Computed values

PBEsol+U gives chromium on the manganese site (Cr(Mn)) (site 2 of 2) in MnZnSe₂ (space group R3m, #160) (x_Cr = 25%) a net spin moment of the cell of 19 μB and a largest spin moment on one atom of 4.564 μB. LAK predicts that indium on the lead site (In(Pb)) in B1 PbS (1 in every 16 substituted) (remark: doubtful) has a net spin moment of the cell of 0.500 μB and a largest spin moment on one atom of 0.155 μB. r2SCAN meta-GGA predicts that a neutral silicon vacancy defect (Vac(Si)) in willemite-II Si₃N₄ (28-atom simulation cell) has a net spin moment of the cell of 4 μB and a largest spin moment on one atom of 0.268 μB. mBJ gives N substituting for O (site 3 of 5) in TaNbO5 (space group Pm) (20% N) a net spin moment of the cell of 1 μB and a largest spin moment on one atom of 0.586 μB.